Calculated properties

crystal, symmetry, case, method, remark, result
GdCrO3, Pnma, "nitrogen incorporated on the oxygen sublattice (N_O) (4-fold site), 1 out of 24", r2SCAN, not the ground state, substitutional energy 4.17 eV
SrLaCoH6, F-43m, "(110) slab, thickness t = 10.3 Å", PBEsol, -, z_max − z_min of the slab's atomic positions 9.637 Å; shortest interatomic distance d_min 1.590 Å
SrMg2PtGe, I4mm, "(100) slab, thickness t = 8.8 Å", SG4, -, DOS within ~0.2 eV of EF 0.548 states/eV per atom
Ga2AlBAs4, R3m, "neutral missing boron atom (V_B), 72-atom simulation cell, with respect to the elemental phases", PBEsol+D3(BJ), doubtful: it includes the strain energy of another functional's geometry, defect formation enthalpy ΔHf 0.33 eV
CaYPd5Si2, P4/mmm, "neutral Pd interstitial, 36-atom cell, from the pure elements", r2SCAN, -, defect formation enthalpy ΔHf 1.71 eV
Ti2Ni2Al, P4/mbm, -, MS-B86bl, -, DOS within ~0.2 eV of EF 0.587 states/eV per atom
Pd2Ga2Al, -, "(10-10) surface slab, slab thickness of about 11 Å, indexed in the ordered cell, Ga atoms nearest the surface replaced with Sn", HSEsol, -, DOS within ~0.2 eV of EF 0.340 states/eV per atom
Mg2Rh3In, P4/mmm, "(110) slab, thickness t = 8.9 Å", PBEsol, -, work function 4.40 eV